Relaxed structures from a DFT study of interstitial vanadium (V, which isn't a vacancy) in SiGe (F-43m); an ordered alloy

They can include metastable forms, forms that only their symmetry keeps from distorting, and reference structures, such as a clean host or a free molecule. Many lattices were held, and may come from another functional. Learned potentials proposed many of the starting structures, and made any amorphous part.

A supercell with the defect (108 Ge, 108 Si and 1 V atoms, charge +1, net moment 2 μB), relaxed in HSE06:
217
Lattice="-0.0001 0 -16.6403 16.6402 0 0.0001 0 -16.6402 0" pbc="T T T"
Ge 2.774 -13.869 -16.639
Ge 8.312 -13.879 -16.628
Ge 13.884 -13.883 -16.623
Ge 0.012 -11.092 -16.636
Ge 11.077 -11.078 -16.558
Ge 8.268 -8.268 -16.599
Ge 13.879 -8.313 -16.628
Ge 5.533 -5.533 -16.637
Ge 13.868 -2.774 -16.638
Ge 11.092 -0.011 -16.637
Si 1.386 -15.253 -15.254
Si 4.161 -12.483 -15.253
Si 4.158 -6.931 -15.252
Si 1.387 -4.158 -15.253
Si 6.931 -4.158 -15.252
Si 12.483 -4.161 -15.253
Si 4.158 -1.387 -15.253
Si 9.705 -1.392 -15.25
Si 15.253 -1.386 -15.254
Si 6.928 -15.261 -15.246
Si 12.468 -15.257 -15.249
Si 9.688 -12.498 -15.236
Si 15.258 -12.468 -15.249
Si 1.393 -9.704 -15.25
Si 6.92 -9.716 -15.239
Si 12.498 -9.689 -15.236
Si 9.716 -6.92 -15.239
Si 15.261 -6.928 -15.246
Ge -0.001 -13.868 -13.868
Ge 5.545 -13.868 -13.864
Ge 11.092 -13.87 -13.855
Ge 2.776 -11.094 -13.865
Ge 8.315 -11.095 -13.853
Ge 13.871 -11.092 -13.855
Ge 0.003 -8.321 -13.864
Ge 5.54 -8.316 -13.86
Ge 11.095 -8.316 -13.854
Ge 2.772 -5.545 -13.865
Ge 8.316 -5.54 -13.86
Ge 13.868 -5.545 -13.864
Ge 0.001 -2.771 -13.866
Ge 5.545 -2.772 -13.866
Ge 11.094 -2.776 -13.865
Ge 2.771 -0.001 -13.867
Ge 8.321 -0.003 -13.864
Ge 13.868 0.001 -13.868
Si 4.158 -15.255 -12.48
Si 9.704 -15.257 -12.474
Si 15.253 -15.253 -12.48
Si 1.385 -12.479 -12.482
Si 6.928 -12.482 -12.473
Si 12.48 -12.48 -12.476
Si 4.159 -9.707 -12.477
Si 9.707 -9.707 -12.477
Si 15.257 -9.704 -12.474
Si 1.387 -6.932 -12.479
Si 6.932 -6.932 -12.478
Si 12.482 -6.928 -12.474
Si 4.159 -4.159 -12.48
Si 9.707 -4.159 -12.477
Si 15.254 -4.158 -12.48
Si 1.387 -1.387 -12.48
Si 6.932 -1.387 -12.479
Si 12.479 -1.385 -12.482
Ge 2.77 -13.868 -11.097
Ge 8.318 -13.868 -11.091
Ge 13.868 -13.868 -11.093
Ge 0.002 -11.094 -11.091
Ge 5.545 -11.093 -11.09
Ge 11.094 -11.093 -11.091
Ge 2.773 -8.318 -11.093
Ge 8.318 -8.318 -11.094
Ge 13.868 -8.318 -11.091
Ge 0.001 -5.545 -11.095
Ge 5.545 -5.545 -11.093
Ge 11.093 -5.546 -11.09
Ge 2.773 -2.773 -11.094
Ge 8.318 -2.774 -11.094
Ge 13.868 -2.77 -11.097
Ge 0.001 -0.001 -11.095
Ge 5.545 -0.001 -11.095
Ge 11.094 -0.002 -11.091
Si 1.387 -15.254 -9.709
Si 6.931 -15.255 -9.709
Si 12.483 -15.254 -9.706
Si 4.154 -12.479 -9.713
Si 9.707 -12.481 -9.708
Si 15.254 -12.483 -9.706
Si 1.39 -9.707 -9.708
Si 6.934 -9.704 -9.706
Si 12.481 -9.707 -9.707
Si 4.159 -6.933 -9.707
Si 9.704 -6.934 -9.706
Si 15.255 -6.931 -9.709
Si 1.387 -4.159 -9.707
Si 6.932 -4.16 -9.707
Si 12.479 -4.154 -9.713
Si 4.159 -1.387 -9.707
Si 9.707 -1.391 -9.708
Si 15.254 -1.387 -9.709
Ge 0.003 -13.868 -8.322
Ge 5.533 -13.871 -8.334
Ge 11.095 -13.865 -8.322
Ge 2.776 -11.093 -8.321
Ge 8.323 -11.093 -8.323
Ge 13.865 -11.095 -8.322
Ge 0.007 -8.316 -8.327
Ge 5.545 -8.319 -8.322
Ge 11.093 -8.323 -8.323
Ge 2.774 -5.545 -8.322
Ge 8.319 -5.545 -8.322
Ge 13.871 -5.533 -8.333
Ge 0.001 -2.772 -8.322
Ge 5.545 -2.774 -8.322
Ge 11.093 -2.776 -8.321
Ge 2.772 -0.001 -8.322
Ge 8.315 -0.007 -8.328
Ge 13.868 -0.003 -8.322
Si 6.913 -12.469 -6.954
Si 12.468 -6.913 -6.954
Si 4.158 -15.255 -6.935
Si 9.716 -15.269 -6.947
Si 15.261 -15.261 -6.939
Si 1.393 -12.482 -6.939
Si 12.488 -12.488 -6.927
Si 4.161 -9.705 -6.933
Si 9.699 -9.699 -6.928
Si 15.268 -9.716 -6.946
Si 1.388 -6.932 -6.934
Si 6.927 -6.928 -6.939
Si 4.159 -4.16 -6.934
Si 9.704 -4.161 -6.933
Si 15.255 -4.158 -6.935
Si 1.387 -1.387 -6.935
Si 6.932 -1.389 -6.935
Si 12.482 -1.393 -6.938
Ge 8.268 -13.91 -5.599
Ge 13.879 -13.879 -5.555
Ge 0.013 -11.095 -5.551
Ge 8.312 -8.313 -5.554
Ge 13.908 -8.268 -5.598
Ge 0.007 -5.54 -5.551
Ge 5.539 -0.007 -5.551
Ge 11.095 -0.012 -5.551
Ge 2.776 -13.868 -5.549
Ge 5.544 -11.093 -5.544
Ge 11.092 -11.092 -5.549
Ge 2.773 -8.319 -5.548
Ge 5.545 -5.545 -5.548
Ge 11.093 -5.544 -5.544
Ge 2.773 -2.774 -5.549
Ge 8.319 -2.773 -5.548
Ge 13.868 -2.776 -5.548
Ge 0.003 -0.003 -5.546
Si 1.392 -15.257 -4.162
Si 6.92 -15.268 -4.15
Si 12.497 -15.269 -4.178
Si 9.667 -12.568 -4.2
Si 4.159 -12.481 -4.159
Si 15.27 -12.498 -4.178
Si 1.39 -9.707 -4.16
Si 6.939 -9.7 -4.168
Si 12.569 -9.668 -4.198
Si 4.161 -6.934 -4.162
Si 9.699 -6.939 -4.168
Si 15.268 -6.92 -4.15
Si 1.39 -4.159 -4.16
Si 6.934 -4.161 -4.162
Si 12.481 -4.159 -4.159
Si 4.159 -1.39 -4.16
Si 9.707 -1.39 -4.16
Si 15.257 -1.392 -4.162
Ge 0.011 -13.87 -2.775
Ge 5.545 -13.865 -2.772
Ge 11.077 -13.944 -2.79
Ge 2.776 -11.094 -2.773
Ge 8.318 -11.092 -2.775
V 11.114 -11.114 -2.751
Ge 13.946 -11.078 -2.79
Ge 0.012 -8.317 -2.772
Ge 5.544 -8.323 -2.774
Ge 11.092 -8.317 -2.775
Ge 2.776 -5.546 -2.774
Ge 8.323 -5.544 -2.774
Ge 13.865 -5.545 -2.772
Ge 0.001 -2.776 -2.773
Ge 5.546 -2.776 -2.774
Ge 11.094 -2.775 -2.773
Ge 2.776 -0.001 -2.773
Ge 8.317 -0.012 -2.772
Ge 13.87 -0.011 -2.774
Si 4.161 -15.254 -1.384
Si 9.689 -15.269 -1.369
Si 15.258 -15.257 -1.399
Si 1.39 -12.48 -1.386
Si 6.94 -12.488 -1.378
Si 12.499 -12.498 -1.366
Si 4.159 -9.707 -1.386
Si 15.27 -9.689 -1.369
Si 1.393 -6.929 -1.385
Si 6.913 -6.913 -1.399
Si 12.489 -6.939 -1.377
Si 4.154 -4.154 -1.388
Si 9.708 -4.159 -1.386
Si 15.254 -4.161 -1.384
Si 1.385 -1.385 -1.387
Si 6.929 -1.392 -1.385
Si 12.48 -1.39 -1.386
Si 9.669 -9.669 -1.297
Ge 5.545 -11.095 -0.002
Ge 2.776 -8.318 0.001
Ge 0.003 -5.545 0.001
Ge 11.095 -5.545 -0.002
Ge 2.77 -2.77 0.001
Ge 8.318 -2.775 0.001
Ge -0.001 0.001 0.001
Ge 5.545 -0.003 0.001
